Simulation summary

1. Ge(111) covered by 1 ML Br (one per top Ge atom), etch step (*Ge)2GeBr2 + H2O(g) → (*Ge)GeBr2(OH) + *GeH (H2O breaking the Ge-Ge back bond; once the site has reacted with 1 Br2), lateral cell area of 1.25 nm²: r2SCAN+rVV10 (remark: an adsorbed atom starts beneath the surface; includes the strain of a crowded layer; other bonds change too; the saddle covers only a later part of the step) Ge-O separation at the saddle point (bond formed in the reaction) 1.85 angstrom, Ge-H separation at the saddle point (bond formed in the reaction) 1.86 angstrom, r(O-H) at the TS, bond broken 1.30 angstrom, Ge-Ge distance at the transition state, a bond that the reaction breaks 4.78 angstrom, minimum possible magnitude of the TS imaginary frequency 1201 cm-1